Simulation summary

Compound & Symmetry & System & Theory & Result \\
\hline
Ta2Se & - & sheet & DFT-r2SCAN & density of states within about 0.4 eV of the Fermi level 0.593 states/eV per atom \\
Cu2Sb-type MnAlGe & P4/nmm & Cr substituting for Mn, 1 in 8 & DFT (LDA) & density of states within about 0.4 eV of the Fermi level 0.546 states/eV per atom; spin polarisation near the Fermi level -24.40 %; net spin moment of the cell 15.68 μB; largest spin moment on one atom 2.001 μB \\